Simulation summary

r2SCAN+rVV10 with HSE06 band edges gives Pb₂ZrTiO₆(110) [perovskite (100)] covered by ZnSnP₂(100) a band offset VBM(ZnSnP₂) − VBM(Pb₂ZrTiO₆) of -0.133 eV.

r2SCAN+rVV10 with HSE06 band edges gives AgGaTe₂(101) covered by BiNbO₄(010) a band offset VBM(BiNbO₄) − VBM(AgGaTe₂) of -2.01 eV and a band offset CBM(BiNbO₄) − CBM(AgGaTe₂) of 1.07 eV.

r2SCAN+rVV10 with HSE06 band edges gives R3m InSe(0001) on F-43m CdS(111)A a band offset VBM(InSe) − VBM(CdS) of -0.212 eV and a band offset CBM(InSe) − CBM(CdS) of -1.20 eV.

r2SCAN+rVV10 with HSE06 band edges predicts that RbLaSe₂(101̄4) covered by K₂Se(110) has a band offset VBM(K₂Se) − VBM(RbLaSe₂) of -0.114 eV and a band offset CBM(K₂Se) − CBM(RbLaSe₂) of -0.0234 eV.

r2SCAN+rVV10 with HSE06 band edges predicts that Pbcn CaNb2O6(010) on P3221 SiO2(10-10) has a band offset VBM(CaNb₂O₆) − VBM(SiO₂) of -0.152 eV and a band offset CBM(CaNb₂O₆) − CBM(SiO₂) of -2.73 eV.

r2SCAN+rVV10 with HSE06 band edges predicts that Ibam SiSe2(010) on P63/mmc MoTe2(0001), fit 2 has a band offset VBM(SiSe₂) − VBM(MoTe₂) of -1.24 eV and a band offset CBM(SiSe₂) − CBM(MoTe₂) of 0.210 eV.

r2SCAN+rVV10 with HSE06 band edges gives Sr₃V₂O₈(0001) covered by Sb₂Te₃(0001) a band offset VBM(Sb₂Te₃) − VBM(Sr₃V₂O₈) of 1.17 eV and a band offset CBM(Sb₂Te₃) − CBM(Sr₃V₂O₈) of -3.85 eV.

r2SCAN+rVV10 with HSE06 band edges predicts that Ge(111) covered by Y₂Si₂O₇(110) has a band offset VBM(Y₂Si₂O₇) − VBM(Ge) of -3.98 eV and a band offset CBM(Y₂Si₂O₇) − CBM(Ge) of 1.96 eV.

r2SCAN+rVV10 with HSE06 band edges predicts that monoclinic BiVO₄(010) covered by cubic ZnS(100) has a band offset VBM(ZnS) − VBM(BiVO₄) of 2.14 eV and a band offset CBM(ZnS) − CBM(BiVO₄) of 2.41 eV.

r2SCAN+rVV10 with HSE06 band edges gives R-3m RbDyO2(0001) on P-4m2 InGaSb2(112) [zincblende (110)] (remark: 4f levels left out) a band offset VBM(RbDyO₂) − VBM(InGaSb₂) of -0.318 eV and a band offset CBM(RbDyO₂) − CBM(InGaSb₂) of 4.33 eV.

r2SCAN+rVV10 with HSE06 band edges gives F-43m HoAuSn(110) on Fd-3m Si(110) (remark: 4f levels left out) a band offset VBM(HoAuSn) − VBM(Si) of 0.457 eV and a band offset CBM(HoAuSn) − CBM(Si) of -0.618 eV.

r2SCAN+rVV10 with HSE06 band edges gives P63/m Ca5P3O12F(0001) on Pn-3m SiC2N4(111) a band offset VBM(Ca₅P₃O₁₂F) − VBM(SiC₂N₄) of -0.634 eV and a band offset CBM(Ca₅P₃O₁₂F) − CBM(SiC₂N₄) of 1.35 eV.